Simulation summary

crystal, space group, system, method, conduction-band deformation potential [eV]
Ag₂CdSiS₄, No. 31, -, "strained cells' levels (r2SCAN, without spin-orbit coupling)", 5.1
AgInTeSe, No. 24, "temperature: 300, bands: hse06, carriers: electrons, doping: 19", "strained cells' levels (r2SCAN, without spin-orbit coupling)", 4.5
SrB₂O₄, No. 60, -, "strained cells' levels (r2SCAN, without spin-orbit coupling)", 2.3
KCu₂NbSe₄, No. 40, -, "strained cells' levels (r2SCAN, without spin-orbit coupling)", 1.1
stannite Cu₂CdSiTe₄, -, -, "strained cells' levels (r2SCAN, without spin-orbit coupling)", 4.7
K₃P, No. 194, -, "strained cells' levels (r2SCAN, without spin-orbit coupling)", 0.5
Cu₂WO₄, No. 2, -, "strained cells' levels (r2SCAN, without spin-orbit coupling)", 1.4
zinc blende BePo, No. 216, -, "strained cells' levels (r2SCAN, without spin-orbit coupling)", 2.2
Cd₅SeS₄, No. 160, -, "strained cells' levels (r2SCAN, without spin-orbit coupling)", 4.0
BaGa₄O₇, No. 15, -, "strained cells' levels (r2SCAN, without spin-orbit coupling)", 3.1
ZnGeAsP, No. 9, "temperature: 600, bands: hse06, carriers: electrons, doping: 19", "strained cells' levels (r2SCAN, without spin-orbit coupling)", 5.5
tetragonal SiS₂, No. 122, -, "strained cells' levels (r2SCAN, without spin-orbit coupling)", 2.7
CdAlSbS, No. 160, -, "strained cells' levels (r2SCAN, without spin-orbit coupling)", 2.7
BaV₂O₆, No. 60, -, "strained cells' levels (r2SCAN, without spin-orbit coupling)", 2.2
Ag₂ZnSnTe₄, No. 82, -, "strained cells' levels (r2SCAN, without spin-orbit coupling)", 4.8
pyrite-type CdS₂, No. 205, -, "strained cells' levels (r2SCAN, without spin-orbit coupling)", 3.1
Ca3Al2P4, C2/c, -, "strained cells' levels (r2SCAN, without spin-orbit coupling)", 3.1
Ag₂Ga₂SeS₃, No. 5, -, "strained cells' levels (r2SCAN, without spin-orbit coupling)", 5.9
RbCu₃Se₂, No. 164, -, "strained cells' levels (r2SCAN, without spin-orbit coupling)", 1.7
ZnTe, F-43m, "temperature: 900, bands: hse06, carriers: electrons, doping: 19", "strained cells' levels (r2SCAN, without spin-orbit coupling)", 7.5
Ta₂Pd₃Se₈, No. 55, -, "strained cells' levels (r2SCAN, without spin-orbit coupling)", 0.8
chalcopyrite AgAlTe₂, -, "temperature: 600, bands: hse06, carriers: electrons, doping: 19", "strained cells' levels (r2SCAN, without spin-orbit coupling)", 6.1
HgBeSe₂, No. 122, -, "strained cells' levels (r2SCAN, without spin-orbit coupling)", 4.9
BaCu2O2, I41/amd, -, "strained cells' levels (r2SCAN, without spin-orbit coupling)", 2.0
BaLaGa₃O₇, No. 35, -, "strained cells' levels (r2SCAN, without spin-orbit coupling)", 2.4
ZnAlSbTe, No. 160, -, "strained cells' levels (r2SCAN, without spin-orbit coupling)", 3.5
Bi₂TeS₂, No. 166, -, "strained cells' levels (r2SCAN, without spin-orbit coupling)", 3.1
GeS2, I-42d, -, "strained cells' levels (r2SCAN, without spin-orbit coupling)", 0.8
B₂CS, No. 122, -, "strained cells' levels (r2SCAN, without spin-orbit coupling)", 5.8
ZrSnO4, Cmmm, -, "strained cells' levels (r2SCAN, without spin-orbit coupling)", 4.9
Cu₂In₂TeS₃, No. 5, -, "strained cells' levels (r2SCAN, without spin-orbit coupling)", 4.8
Ba2ZnSb2, Ibam, -, "strained cells' levels (r2SCAN, without spin-orbit coupling)", 2.0